DFT results

crystal	symmetry	case	method	remark	total net spin on hafnium atoms [electrons]	total net spin on oxygen atoms [electrons]	total net spin on silicon atoms [electrons]
hafnium(IV) oxide	Pca21, orthorhombic	complex formed by a Si atom occupying a Hf lattice site and a Si atom occupying a Hf lattice site, charge state -1, total spin 1/2, approximate point group C1	HSE06	this charge is never the stable one; the electron may be partly the host's own	0.03	0.35	0.62